DFT results

| Crystal | Symmetry | Case | Theory | ΔM_tot per vacancy [μ_B] |
|---|---|---|---|---|
| CaAuGa | No. 62 | neutral gallium vacancy defect (VGa) | r²SCAN | 0.00 |
| Ba8ScHf3Ta4O24 | No. 156 | neutral oxygen vacancy defect (VO) | r²SCAN | -2 |